DFT results

## BaMg3Se4 [P63/mmc]
DFT-r2SCAN results
lowest optical phonon at the zone centre (negative if imaginary): 31.63 cm⁻¹
mean electronic relative permittivity: 5.867
long-wavelength refractive index (mean over directions): 2.422
birefringence (extraordinary less ordinary index): 0.102

## SrNbNO2 [Ima2]
DFT-HSE06 results
lowest optical phonon at the zone centre (negative if imaginary): -76.76 cm⁻¹

## Ca2GaIO6 [R3]
DFT-PBEsol results
lowest optical phonon at the zone centre (negative if imaginary): 92.29 cm⁻¹
mean electronic relative permittivity: 4.044
long-wavelength refractive index (mean over directions): 2.011
birefringence (extraordinary less ordinary index): -0.115

## Nb2Pd2LiAg [Amm2]
DFT-r2SCAN results
lowest optical phonon at the zone centre (negative if imaginary): -100.8 cm⁻¹

## Fr2CuF5 [P4/mmm]
DFT-HSE06 results
lowest optical phonon at the zone centre (negative if imaginary): 38.17 cm⁻¹

## VTe2 [R3m]
HSE06+D3(BJ) results
lowest optical phonon at the zone centre (negative if imaginary): 38.93 cm⁻¹

## MnCr2CuN [P4/mmm]
DFT-HSE06 results
lowest optical phonon at the zone centre (negative if imaginary): 120.7 cm⁻¹

## Cd4MgHgSe5Te [Cm]
DFT-PBEsol results
lowest optical phonon at the zone centre (negative if imaginary): 22.75 cm⁻¹

## Sc2Se3 [R-3m]
DFT (LDA) results
lowest optical phonon at the zone centre (negative if imaginary): 69.33 cm⁻¹
mean electronic relative permittivity: 10.35
long-wavelength refractive index (mean over directions): 3.216

## SrMgAg5 [I-4m2], +1.5% strain applied along the [001] axis
DFT-r2SCAN results
lowest optical phonon at the zone centre (negative if imaginary): 63.39 cm⁻¹

## InPS2Se2 [C2]
DFT-PBEsol results
lowest optical phonon at the zone centre (negative if imaginary): 49.63 cm⁻¹
mean electronic relative permittivity: 6.973
long-wavelength refractive index (mean over directions): 2.641

## Zr2As [I4/mmm], on the lattice of Ti2As
PET-OMat-S (machine-learned potential) results
lowest optical phonon at the zone centre (negative if imaginary): 120.5 cm⁻¹